a-SiO2 surface at a coverage of 4.1 OH/nm², band of the symmetric C-H stretch of CH3 bonded to C (mixed with the symmetric C-H stretch of CH2 bonded to C and O; one mode per cell) at the reacting site after the step O-H* + SiMe3(OEt) → O-SiMe2(OEt)* + CH4, 1.5 nm² surface cell | rev-vdW-DF2 (remark: one small patch, and a learned potential made the glass; the product may have lower forms) | d_avg of the bonds involved in the stretching mode 1.102 Å